First-principles data

Within r²SCAN, tetragonal RbCs3S2 (P-4m2) is found to have a ΔH_f of -1.2 eV atom⁻¹.
Within HSE, tetragonal HgCdMg2Se4 (I-4) is found to have a ΔH_f of -1.0 eV atom⁻¹.
Within PBEsol+D3(BJ), chalcopyrite GaAlAs2 (I-42d) (remark: doubtful: it includes the strain energy of another functional's geometry) is found to have a ΔH_f of -0.3 eV atom⁻¹.
monoclinic VMoSi2 (P2/m) was studied in LDA (remark: doubtful: it includes the strain energy of another functional's geometry), where its ΔH_f equals -0.2 eV atom⁻¹.
Within WC, tetragonal Pb5SSe3Te (I4mm) is found to have a ΔH_f of -0.6 eV atom⁻¹.
Within LDA, tetragonal In2Pd (I4/mcm) is found to have a ΔH_f of -0.4 eV atom⁻¹.
trigonal WHfSi2C4 (P3m1) was studied in r2SCAN+SOC, where its ΔH_f equals 0.0 eV atom⁻¹.
hexagonal Ru5W3 (P-6m2) was studied in r²SCAN, where its ΔH_f equals 0.1 eV atom⁻¹.
tetragonal FeSrN (P4/nmm) was studied in MACE-MPA-0 (machine-learned potential) (remark: doubtful: it relaxed to a cell whose proportions differ from the given one's by over 8%), where its ΔH_f equals -0.2 eV atom⁻¹.
Within r²SCAN, orthorhombic Ir5Cr (Cmmm) is found to have a ΔH_f of -0.2 eV atom⁻¹.
Within BEEF-vdW, monoclinic Cu2BeBr3Cl (Cm) is found to have a ΔH_f of -0.8 eV atom⁻¹.
Within GGA-PBEsol, triclinic SnSi3O8 (P1) is found to have a ΔH_f of -2.5 eV atom⁻¹.